{"formula": "CuZn2GaTe4", "sg": "I-42m", "case": "Bi substituting for Te, 1 in 16", "xc": "HSE06", "calculated largest gap near E_F [eV]": 1.163, "calculated energy gap between occupied and unoccupied states [eV]": 0.000}